crystal; space group; case; method; remark; result
monoclinic Ag₇Cu; C2/m, no. 12; -; r2SCAN; -; cell volume per atom 17 Å³ per atom
triclinic AlAsSSe₃; P1, no. 1; -; MACE-MPA-0+D3(BJ) (machine-learned potential); without LO-TO splitting; highest optical phonon frequency at Γ 398 cm-1
cubic LaNi₇O₁₂; Im3̄, no. 204; at p = 6 GPa; PBEsol; -; net magnetization 0.2 Bohr magnetons per atom
Mg4Sn3GeAs8; P1; +2% uniaxial strain along [001]; LC-ωPBE; -; computed energy gap 5.8 eV